Compound & System & Theory & Remark & Result \\
\hline
RhCl(PF3)2 adsorbed on Rh(111) precovered with 6.4 CH3 per nm² & 1.57 nm² cell & rev-vdW-DF2 & this method missed its lab check on clean surfaces & E$_{ad}$ (negative = bound) -2.82 eV \\
single gas-phase pair of neutral Kr and Ba atoms & lowest unrestricted SCF solution located & scalar-relativistic r2SCAN & - & ⟨S²⟩ at 0.35 Å 2.00; ⟨S²⟩ at 0.4 Å 2.01; ⟨S²⟩ at 0.45 Å 0.00; ⟨S²⟩ at 0.5 Å 2.00; ⟨S²⟩ at 0.6 Å 12.02; ⟨S²⟩ at 0.7 Å 0.00 \\
InGaZnO$_{4}$ (amorphous, low density, 4.75 g/cm³) & In atom (bonded to 5 O; 3.95 Å from the defect) at an O vacancy (charge 0; the missing O was bonded to 1 In, 1 Ga and 1 Zn; nearest metals In at 1.7 Å, Ga at 1.7 Å, Zn at 2.4 Å, Ga at 3.0 Å and Zn at 3.7 Å) & r2SCAN & such values missed their lab check, which had only other elements; a learned potential made the glass & indium-115 quadrupolar coupling C_Q 352 MHz; quadrupole asymmetry parameter η 0.12 \\
gas-phase reaction Si(tBu)(NMe2)3 → SiH(NMe2)3 + Me2C=CH2 & - & PBE0-D3(BJ) & not checked against measurements & reaction enthalpy ΔH$_{r}$ at T = 298 K 96.4 kJ mol⁻¹; reaction entropy at 298 K and 1 bar 188 J/(mol K) \\
reaction MoH2(Cp)* → MoH(Cp)* + H* on Mo(321) & - & optB88-vdW//rev-vdW-DF2 & this method puts whole depositions too far uphill & ΔE$_{rxn}$ (species adsorbed separately) -0.17 eV \\
P21/c HfO$_{2}$ with 12.5% of the cations replaced by Ti & stress-free, Hf$_{28}$Ti$_{4}$O$_{64}$ SQS supercell, one configuration & LDA & not checked against measurements & calculated band gap (counting any defect levels) 2.96 eV \\
Ga$_{2}$O$_{3}$ with an amorphous structure & O atom (bonded to 4 Ga; 3.86 Å from the defect) at interstitial H (charge +1; as a hydroxyl; nearest metals Ga at 2.3 Å, Ga at 2.3 Å, Ga at 2.8 Å, Ga at 2.8 Å and Ga at 3.2 Å) & r2SCAN & not checked against measurements; a learned potential made the glass; without the cell's charged background, about 0.2 eV higher per unit of positive charge; with the core hole its sign may differ & initial-state ΔBE(O 1s) vs. the O mean in the defect-free film 0.24 eV; initial-state contribution to the O 1s binding energy shift, referenced to the same atom with no defect present 0.19 eV \\
OH-terminated α-cristobalite SiO$_{2}$(101), 4.9 single SiOH/nm² & reaction Zr-O-H* + Hf(NMe2)4 → Zr-O-Hf(NMe2)3* + HNMe2 (next cycle's ligand exchange; following O-H* + ZrCl4 → O-ZrCl3* + HCl and then O-ZrCl3* + H2O → O-ZrCl2(OH)* + HCl and then O-ZrCl2(OH)* + H2O → O-ZrCl(OH)2* + HCl and then O-ZrCl(OH)2* + H2O → O-Zr(OH)3* + HCl; the grafted Zr is bonded to one O and one OH of the surface), surface cell area 1.63 nm² & rev-vdW-DF2//r2SCAN+rVV10 & r2SCAN+rVV10 missed its lab check on barriers; a lower path may exist & E$_{a}$ from the adsorbed state 0.09 eV; transition-state energy relative to the separated reactants -1.62 eV; reverse barrier from the adsorbed products 0.97 eV; max(E$_{j}$ − E$_{i}$) over all states i and later states j of the reaction path, including the desorbed state 1.33 eV \\